Computed values

crystal  case  method  remark  ¹⁷O quadrupole coupling constant (C_Q) [MHz]
reduced-density amorphous InGaZnO4 (ρ = 4.75 g cm⁻³)  O atom (bonded to 2 In, 1 Ga and 1 Zn; 2.85 Å from the defect) at an O vacancy holding one H (charge -1; as H on metal; the missing O was bonded to 1 In, 1 Ga and 1 Zn; nearest metals Zn at 1.6 Å, Ga at 2.0 Å, In at 2.5 Å, Ga at 3.2 Å and Zn at 3.7 Å)  LAK on r2SCAN geometries  such values missed their lab check; a learned potential made the glass; metals trap two of the electrons, and in HSE06 such forms are almost never as stable as charge +1  3.03